First-principles data

With HSE06 (relaxed in HSE06), we obtain for missing oxygen atom in amorphous In-Ta oxide with an In-to-Ta atomic ratio of 5:1 (mean over sites) (remark: a learned potential made the glass; not checked against measurements) a lowest single-hop barrier (charge +2, the vacancy moves) of 0.63 eV.
Calculations on an interstitial H2 molecule in amorphous In-Ga-Zn oxide (In:Ga:Zn = 2:2:1) (mean over sites beside voids) with DD-PBE0 (remark: a learned potential made the glass; not checked against measurements) yield a lowest single-hop barrier (charge 0, H2 moves to another place) of 0.62 eV.
Calculations on an intact N2 molecule in the interstitial space of amorphous In–Ga–Zn oxide (In/Ga/Zn = 4/2/3) (mean over sites beside voids) with DFT-HSE06 (remark: a learned potential made the glass; not checked against measurements; a lower hop is often missed; one hop doesn't show how mobile it is) yield a lowest single-hop barrier (charge 0, N2 moves to another place) of 1.92 eV.
With HSE06 (relaxed in HSE06), we obtain for interstitial F in amorphous In-Ga-Zn oxide (In:Ga:Zn = 5:1:6) (mean over sites) (remark: a learned potential made the glass; not checked against measurements; a lower hop is often missed; one hop doesn't show how mobile it is) a lowest single-hop barrier (charge -1, F moves to another place) of 0.92 eV.
With DFT-r2SCAN, we obtain for one Cl atom replacing one O atom in amorphous In-Ga-Zn oxide (In:Ga:Zn atomic ratio 1:2:1) (mean over sites) (remark: a learned potential made the glass; not checked against measurements; a lower hop is often missed; one hop doesn't show how mobile it is) a lowest single-hop barrier (charge +1, Cl moves to another place) of 2.10 eV.
With HSE06 (relaxed in HSE06), we obtain for an O vacancy binding two H atoms in amorphous Ga-Zn-O (Ga:Zn = 1:5) (mean over sites) (remark: a learned potential made the glass; not checked against measurements) a lowest single-hop barrier (charge 0, H moves among the metals) of 0.79 eV, a lowest single-hop barrier (charge 0, from two H on metals to one H on metal and a hydroxyl) of 1.76 eV and a lowest single-hop barrier (charge 0, from two H on metals to H2) of 2.08 eV.
With DD-PBE0, we obtain for oxygen interstitial defect in a-In-Ga-O, In/Ga = 3/1 (mean over sites) (remark: a learned potential made the glass; not checked against measurements; it may sooner change its charge at some sites; a lower hop is often missed) a lowest single-hop barrier (charge -2, the spare oxide ion moves on) of 0.91 eV.
Calculations on O vacancy in amorphous In–Sn–Zn–O with a cation ratio In:Sn:Zn of 3:1:2 (mean over sites) with HISS (remark: a learned potential made the glass; not checked against measurements) yield a lowest single-hop barrier (charge +2, the vacancy moves) of 0.72 eV.
Calculations on one Cl atom replacing one O atom in amorphous In-Ga-Zn oxide (In:Ga:Zn atomic ratio 5:1:3) (mean over sites) with DD-PBE0 (remark: a learned potential made the glass; not checked against measurements; a lower hop is often missed; one hop doesn't show how mobile it is) yield a lowest single-hop barrier (charge +1, Cl moves to another place) of 1.26 eV.
With DFT-HSE06, we obtain for interstitial O in amorphous InGaZnO4 (mean over 3 sites with 1 Ga + 2 Zn around the defect's anion) (remark: a learned potential made the glass; not checked against measurements; it may sooner change its charge at some sites; a lower hop is often missed) a lowest single-hop barrier (charge -2, the spare oxide ion moves on) of 1.06 eV.
With HISS, we obtain for missing oxygen atom in amorphous In-Sb oxide with an In-to-Sb atomic ratio of 5:1 (mean over sites) (remark: a learned potential made the glass; not checked against measurements) a lowest single-hop barrier (charge +2, the vacancy moves) of 0.62 eV.
Calculations on chlorine interstitial defect in a-In-Zn-O, In/Zn = 1/2 (mean over sites) with DFT-r2SCAN (remark: a learned potential made the glass; not checked against measurements; a lower hop is often missed; one hop doesn't show how mobile it is; the sites that gave a value needn't be typical) yield a lowest single-hop barrier (charge -1, Cl moves to another place) of 1.05 eV.
Calculations on hydrogen interstitial defect in a-Sn-Zn-O, Sn/Zn = 1/1 (mean over sites) with DFT-HSE06 (remark: a learned potential made the glass; not checked against measurements; in r2SCAN it would probably ionise first at some sites) yield a lowest single-hop barrier (charge -1, H moves among the metals) of 0.96 eV.
Calculations on hydrogen interstitial defect in a-In-Nb-O, In/Nb = 5/1 (mean over sites) with HISS (remark: a learned potential made the glass; not checked against measurements; in r2SCAN it would probably ionise first at some sites) yield a lowest single-hop barrier (charge -1, H moves among the metals) of 1.04 eV.
Calculations on hydrogen interstitial defect in a-In-Y-O, In/Y = 5/1 (mean over sites) with DFT-HSE06 (remark: a learned potential made the glass; not checked against measurements) yield a lowest single-hop barrier (charge +1, the proton moves to another O) of 0.68 eV.
Calculations on an interstitial O2 molecule in amorphous In-Ga oxide (In:Ga = 1:5) (mean over sites beside voids) with HISS (remark: a learned potential made the glass; not checked against measurements; only 4 of 8 sites gave a value; it may sooner change its charge at most sites; a lower hop is often missed; one hop doesn't show how mobile it is; the sites that gave a value needn't be typical) yield a lowest single-hop barrier (charge 0, O2 moves to another place) of 2.13 eV.
Calculations on interstitial O in amorphous In-Ga-Zn oxide (In:Ga:Zn = 2:1:3) (mean over sites) with DD-PBE0 (remark: a learned potential made the glass; not checked against measurements; it may sooner change its charge at some sites; a lower hop is often missed; the sites that gave a value needn't be typical) yield a lowest single-hop barrier (charge -2, the spare oxide ion moves on) of 0.99 eV.
Calculations on hydrogen interstitial defect in a-In-Si-O, In/Si = 5/1 (mean over sites) with DFT-HSE06 (remark: a learned potential made the glass; not checked against measurements) yield a lowest single-hop barrier (charge +1, the proton moves to another O) of 0.70 eV.
Calculations on hydrogen interstitial defect in a-In-W-O, In/W = 5/1 (mean over 7 sites with 2 In around the site) with DFT-HSE06 (remark: a learned potential made the glass; not checked against measurements; in r2SCAN it would probably ionise first at some sites) yield a lowest single-hop barrier (charge -1, H moves among the metals) of 0.64 eV.
Calculations on interstitial H in amorphous In-W-Zn oxide (In:W:Zn = 3:1:2) (mean over sites) with DD-PBE0 (remark: a learned potential made the glass; not checked against measurements) yield a lowest single-hop barrier (charge +1, the proton moves to another O) of 0.74 eV and a lowest single-hop barrier (charge -1, from H on metal to a hydroxyl) of 1.00 eV.
With HSE06 (relaxed in HSE06), we obtain for fluorine substituting for oxygen in amorphous indium zinc oxide with In:Zn = 1:5 (mean over sites) (remark: a learned potential made the glass; not checked against measurements; a lower hop is often missed; one hop doesn't show how mobile it is; the sites that gave a value needn't be typical) a lowest single-hop barrier (charge +1, F moves to another place) of 1.61 eV.
With DD-PBE0, we obtain for F on O's site in amorphous Ga-Zn oxide (Ga:Zn = 1:1) (mean over sites) (remark: a learned potential made the glass; not checked against measurements; a lower hop is often missed; one hop doesn't show how mobile it is) a lowest single-hop barrier (charge +1, F moves to another place) of 1.61 eV.
Calculations on the molecular O2 interstitial defect in a-In2O3 (mean over sites beside voids) with DFT-r2SCAN (remark: a learned potential made the glass; not checked against measurements; it may sooner change its charge at most sites; a lower hop is often missed; one hop doesn't show how mobile it is; the sites that gave a value needn't be typical) yield a lowest single-hop barrier (charge 0, O2 moves to another place) of 1.38 eV.
With DFT-HSE06, we obtain for an H-occupied O vacancy in amorphous In-W oxide with In:W = 14:1 (mean over sites) (remark: a learned potential made the glass; not checked against measurements; only 6 of 12 sites gave a value; in r2SCAN it would probably ionise first at most sites) a lowest single-hop barrier (charge +1, from H on metal to a hydroxyl) of 1.37 eV.